At the PBE level, AgCuAl2 (R3m) (-2% biaxial strain in the (11-20) plane) (remark: doubtful) shows an average Fermi velocity of 8.012 10⁵ m/s. At the PBEsol level, GePb3 (P-4m2) (remark: doubtful) shows an average Fermi velocity of 5.990 10⁵ m/s.